First-principles data

r²SCAN predicts that LaBiAl2O6 (Cmc21) has a hole mass in the lightest direction of 1.14 mₑ, a hole mass in the heaviest direction of 7.35 mₑ and a holes' distance to the next band at their edge of 0.08 eV.
r2SCAN+rVV10 predicts that GaS2 (P-1) has a hole mass in the lightest direction of 1.74 mₑ, a hole mass in the heaviest direction of 5.32 mₑ, a distance from the holes' edge to the other spin's of 0.00 eV and a holes' distance to the next band at their edge of 1.94 eV.
r2SCAN+rVV10 gives digallium trisulfide (Ga2S3) (Imm2) a hole mass in the lightest direction of 0.43 mₑ, a hole mass in the heaviest direction of 21.02 mₑ, a distance from the holes' edge to the other spin's of 0.00 eV and a holes' distance to the next band at their edge of 0.10 eV.
a calculation of effective masses (r2SCAN on HSE06's structure, without spin-orbit coupling) predicts that K2LaTh5O11N (P21/m) has a hole mass in the lightest direction of 1.29 mₑ, a density-of-states mass of the holes of 7.78 mₑ, a holes' distance to the next band at their edge of 0.00 eV, a holes' least distance to the next band, among the states near their edge of 0.00 eV and a distance from the holes' edge to the other spin's of 0.00 eV.